Simulation summary

## B5 Ir2 Nb1 Ti1(10-12) (P-3m1)
r2SCAN results
workfunction: 4.5 eV

## Al1 Ru6 Si2 Ti3(132) (Immm)
r2SCAN results
workfunction: 4.6 eV

## Ba2 Ga1 O3 Sc1 Sn1(100) (P4/nmm)
r2SCAN results
workfunction: 2.6 eV

## SrBeSi (P63/mmc), (0001) surface
r2SCAN results
workfunction: 1.9 eV

## CsSc3Th2S6 (R-3m), (0001) surface
r2SCAN results
workfunction: 1.9 eV

## Ga1 Mn2 Nb1(010) (Cmcm)
r2SCAN results
workfunction: 4.5 eV

## Au2 Cr3 Si6(001) (Immm), different surface termination, without spin polarization
r2SCAN results
workfunction: 4.9 eV

## ordered PtSn0.5Si0.5(001) (P21/m)
PBEsol results
workfunction: 4.4 eV